DFT results

| compound | system | functional | remark | result |
|---|---|---|---|---|
| gas-phase oxygen transfer Ir(C2H4)(acac) + N2O → IrO(C2H4)(acac) + N2 | acac: acetylacetonate | ωB97M-V//ωB97X-D3(BJ) | this method missed its lab check on activation energies; spin-contaminated; strong spin-orbit coupling is left out; a far lower saddle may exist | enthalpy barrier at 298 K with respect to the free reactants on the singlet potential energy surface -2.0 kJ mol⁻¹ |
| gas-phase reaction CoCp2 + C6H5OH → Co(OC6H5)Cp + CpH | second reactant: a molecular model of a phenolic hydroxyl; surface modeled: an oxidised carbon mask, or a resist | ωB97M-V//ωB97X-D3(BJ) | not checked against measurements; part of the path wasn't followed, so the barrier may be higher | activation enthalpy ΔH‡ at 298 K for the doublet pathway from isolated reactants 86.4 kJ mol⁻¹ |
| gas-phase reaction In(CH3O)(CH3)2 + CH3OH → In(CH3O)2(CH3) + CH4 | - | ωB97M-V//ωB97X-D3(BJ) | this method missed its lab check on activation energies | enthalpy barrier at 298 K with respect to the free reactants on the singlet potential energy surface 52.1 kJ mol⁻¹ |
| gas-phase reaction Hf(MeCp)2(CH3)2 + SiH(NH2)3 → HfH(MeCp)2(CH3) + Si(CH3)(NH2)3 | second reactant: a molecular model of a hydride on nitride; surface modeled: silicon nitride | PW6B95-D3(BJ)//ωB97X-D3(BJ) | not checked against measurements | enthalpy barrier at 298 K with respect to the free reactants on the singlet potential energy surface 55.8 kJ mol⁻¹ |